crystal, case, functional, remark, result
amorphous In-Ga-Zn oxide (In:Ga:Zn = 1:4:1), nearest metal to an H on metal at interstitial H (charge -1), LAK on r2SCAN geometries, such values missed their lab check; a learned potential made the glass; some sites include a lasting rearrangement of the glass; most sites probably have a lower form, maximum absolute ⁷¹Ga quadrupolar coupling constant C_Q among 21 sites where that atom is Ga 31.5 MHz; 1σ scatter in the magnitude of C_Q(⁷¹Ga) over 21 sites occupied by Ga 6.3 MHz; mean ⁷¹Ga quadrupolar coupling strength C_Q (magnitude) over 7 sites bonded to 3 O and 1 H 17.7 MHz; mean ⁷¹Ga quadrupolar coupling strength C_Q (magnitude) over 10 sites bonded to 4 O and 1 H 20.8 MHz; mean ⁷¹Ga quadrupolar coupling strength C_Q (magnitude) over 4 sites bonded to 5 O and 1 H 18.8 MHz
amorphous Ga2O3, nearest metal to an H on metal at interstitial H (charge -1), LAK on r2SCAN geometries, such values missed their lab check; a learned potential made the glass; some sites aren't minima in HSE06; some sites include a lasting rearrangement of the glass; most sites probably have a lower form, mean abs(C_Q) of ⁷¹Ga for 33 sites with Ga as that atom 24.6 MHz; magnitude of the weakest ⁷¹Ga NMR quadrupolar coupling C_Q among 33 such Ga sites 6.8 MHz; maximum absolute ⁷¹Ga quadrupolar coupling constant C_Q among 33 sites where that atom is Ga 46.3 MHz; 1σ scatter in the magnitude of C_Q(⁷¹Ga) over 33 sites occupied by Ga 9.6 MHz; mean ⁷¹Ga quadrupolar coupling strength C_Q (magnitude) over 18 sites bonded to 3 O and 1 H 24.4 MHz; mean ⁷¹Ga quadrupolar coupling strength C_Q (magnitude) over 12 sites bonded to 4 O and 1 H 25.5 MHz
amorphous In-Ga-Zn-O (In:Ga:Zn = 2:1:1), nearest metal to an H on metal at interstitial H (charge -1), HSE06 on r2SCAN geometries, such values missed their lab check; a learned potential made the glass; some sites include a lasting rearrangement of the glass; most sites probably have a lower form, maximum absolute ⁷¹Ga quadrupolar coupling constant C_Q among 8 sites where that atom is Ga 29.5 MHz; 1σ scatter in the magnitude of C_Q(⁷¹Ga) over 8 sites occupied by Ga 9.7 MHz